DFT results

HSE06@PBE predicts that α-MgSO4 has a theoretical smallest direct gap of 7.817 eV.

HSE06@PBE predicts that ZrPbO3 (P4mm) (-2.25% biaxial strain parallel to (001)) has a theoretical smallest direct gap of 3.948 eV.

r2SCAN+rVV10 predicts that PbGe3Se4 (Pm) (biaxially strained by +3% in the (001) plane, cell otherwise fixed) has a theoretical smallest direct gap of 1.176 eV.

HSE gives PbTiO3 (R3m) a theoretical smallest direct gap of 3.679 eV.

GGA-PBEsol gives K2PO3F (Pnma) (under uniaxial strain of -1.2% in the [100] direction) a theoretical smallest direct gap of 4.602 eV.

GW (G0W0@PBE) predicts that zinc blende InP (F-43m) has a theoretical smallest direct gap of 1.199 eV. As measured, InP (F-43m) has a band gap of 1.35 eV (sphalerite, at Γ).

TPSS predicts that Ni2BaSb2O8 (R3) has a theoretical smallest direct gap of 0.520 eV.

SCAN predicts that TiSi2O6 (C2) has a theoretical smallest direct gap of 4.834 eV.